Computed values

r²SCAN molecular dynamics gives one impact of a neutral 15 eV Ar atom on Si(100)-(2×1), with one Br on each dimer atom (incident along the normal, on a line that passes 0.93 Å from Br 2.1 Å above the top and 0.70 Å from Si at the top, slab at 0 K, depths below the host's highest atom, negative above it) (remark: one trajectory, not a mean) a projectile depth position (t = 1.3 fs) of -5.84 Å, a projectile depth position (t = 8.9 fs) of -5.19 Å, a projectile depth position (t = 16.6 fs) of -4.54 Å, a projectile depth position (t = 24.8 fs) of -3.90 Å, a projectile depth position (t = 33.1 fs) of -3.44 Å and a projectile depth position (t = 37.8 fs) of -3.31 Å. rev-vdW-DF2 gives one bromine atom incorporated in delta-phase Ni2Si at the nickel lattice site 3.8 Å below the (100) surface terminated by nickel (indexed with b < a < c, Br off-site after relaxation) a Br z-coordinate relative to the top atoms of the clean slab (positive towards vacuum) of -2.10 Å, a distance of Br from the ideal lattice position of 1.69 Å, a distance from the bromine atom to its nearest nickel neighbor of 2.30 Å, a distance from the bromine atom to its nearest silicon neighbor of 2.68 Å, a net Bader charge of Br of -0.39 e and a max. host atom displacement of 1.16 Å.